We ran r²SCAN with semicore states on a Ga atom (bonded to 4 O at 1.80 to 1.88 Å) in amorphous InGaZnO4 of low density (5.53 g/cm³) (defect-free, quenched sample 1) (remark: such values missed their lab check; a learned potential made the glass) and found that its gallium-71 quadrupolar coupling C_Q is -11.8 MHz.